First-principles data

Crystal  System  Method  Remark  Result
uncharged 180-degree domain wall in monolayer SnGeTe2 with the SnS structure (Sn and Te below, Ge and Te above)  domain period of 6 cells (two walls), walls started on rows of upper-side metal atoms  GGA-PBEsol  not checked against measurements; the wall may be at a saddle, and functionals differ widely  DW energy EDW (negative if the striped state is preferred) 16.25 meV/Å; ratio of the peak polar displacement between domain walls to that of the monodomain layer 0.59
an uncharged 180° domain wall in an SnS-type monolayer of PbGeTe2 (Ge and Te above, Pb and Te below)  started between two rows, two walls per 10 cells  DFT-LDA  not checked against measurements; the wall may be at a saddle, and functionals differ widely  DW energy EDW (negative if the striped state is preferred) 26.32 meV/Å; width of the domain wall from the steepest gradient between rows 7.2 Å; ratio of the peak polar displacement between domain walls to that of the monodomain layer 0.99
uncharged 180° domain wall in an NbOI2-type monolayer of NbOClI (Cl and I on alternate bridges, with the metals paired across Cl)  started within a pair of chains, two walls per 2 cells  r2SCAN+rVV10  not checked against measurements; the wall may be at a saddle, and functionals differ widely  DW energy EDW (negative if the striped state is preferred) 0.95 meV/Å; ratio of the peak polar displacement between domain walls to that of the monodomain layer 0.94
uncharged 180° domain wall in an SnS-type monolayer of Pb2STe (Pb and S above, Pb and Te below)  domain period of 10 cells (two walls), walls started on rows of upper-side metal atoms  DFT-LDA  not checked against measurements; the wall may be at a saddle, and functionals differ widely  DW energy EDW (negative if the striped state is preferred) 14.04 meV/Å; width of the domain wall from the steepest gradient between rows 8.4 Å; ratio of the peak polar displacement between domain walls to that of the monodomain layer 1
uncharged 180° DW, SnS-type monolayer SiSe  domain period of 6 cells (two walls), walls started on rows of upper-side metal atoms  r2SCAN+rVV10  not checked against measurements; the wall may be at a saddle, and functionals differ widely  DW energy EDW (negative if the striped state is preferred) 276.73 meV/Å; ratio of the peak polar displacement between domain walls to that of the monodomain layer 1.06